Rh(CH3)(PF3)2* on Rh(211)
functional: r2SCAN+rVV10//rev-vdW-DF2
remark: the same calculation in rev-vdW-DF2 missed its lab check; some starts fell apart, so it may be short-lived; the slab's lower magnetic state isn't used
formation energy relative to Rh(s), CH4(g), HF(g), PH3(g) and H2(g): -6.16 eV

SiH2I2 adsorbed on AlN(0001), with NH2 on three in four of the top Al atoms and NH3 on the rest, coverage 1.00 per nm², intact
functional: r2SCAN+rVV10
remark: the slab has an unscreened polarization field
smallest interatomic distance between non-bonded adsorbate I and surface H atoms: 3.20 Å
maximum change in I–Si bond length upon adsorption: 0.005 Å
maximum change in Si–H bond length upon adsorption: 0.003 Å